Ni2AuSe3 (nickel gold selenide) (space group No. 164) | DFT (r2SCAN) | R at λ = 450 nm: 56 % | R at λ = 550 nm: 58 % | R at λ = 633 nm: 60 % | R at λ = 650 nm: 60 %
triclinic tungsten trioxide (space group No. 2) | GW (G0W0 from r2SCAN) | theoretical smallest direct gap: 3.21 eV | quasiparticle weight at the valence band maximum: 0.73 | QP renormalization factor Z_CBM: 0.79 | theoretical E_g^SOC: 3.16 eV | theoretical lowest direct energy gap with spin–orbit effects: 3.16 eV [experimental value: band gap 2.6 eV (δ (triclinic), before transition to ε phase near -40 C)]